{"formula": "2H-stannic sulfide", "xc": "PBEsol, with HSE06's band energies", "product of the electron mobility and the 3/2 power of the relative DOS effective mass [cm²/Vs]": 120, "electron mobility μ_n parallel to c (tetragonal, trigonal or hexagonal symmetry) [cm²/Vs]": 31}
{"formula": "BeHg3Se4", "sg": "P-43m", "case": "(110) surface", "xc": "r2SCAN+rVV10", "surface energy [J/m2]": 0.4}
{"formula": "Al7Mg6", "sg": "R-3m", "case": "(10-17) surface", "xc": "DFT (r2SCAN)", "surface energy [J/m2]": 0.8}
{"formula": "Cd2SeS", "sg": "R3m", "case": "(11-20) surface", "xc": "r2SCAN+rVV10", "surface energy [J/m2]": 0.5}
{"formula": "In3Mg4", "sg": "Immm", "xc": "DFT (r2SCAN)", "calculated density [g cm⁻³]": 4.63, "decomposition energy ΔE_d (compound minus competing phases) [meV atom⁻¹]": 9, "cohesion energy [eV per atom]": 2.13, "total density of states (TDOS) at E_F [per eV per atom]": 0.37}
{"formula": "Sn3Na2O7", "sg": "Pnma", "xc": "DFT (r2SCAN)", "calculated energy gap [eV]": 2.6}
{"formula": "LuLiS2", "sg": "R-3m", "xc": "DFT (r2SCAN)", "elastic shear modulus [GPa]": 35, "elastic modulus (E) [GPa]": 87}
{"formula": "AlSc3N2", "sg": "P63/mmc", "xc": "DFT (r2SCAN)", "electrical resistivity of a square nanowire 8 nm wide at 300 K (r2SCAN, with any SOC correction) [uOhm cm]": 31.5, "electron transport relaxation time τ_tr at 300 K (Drude model, r2SCAN, incl. any SOC correction) [fs]": 10.5, "phonon-limited resistivity at 77 K from the Ziman formula (r2SCAN, including any spin-orbit correction) [uOhm cm]": 4.61, "r²SCAN intraband plasma frequency with spin-orbit coupling correction, if any [eV]": 3.94, "temperature coefficient of resistivity (TCR) due to electron-phonon scattering at 300 K [% per K]": 0.381, "r2SCAN electrical resistivity anisotropy ratio (max/min, including any SOC correction)": 11.02}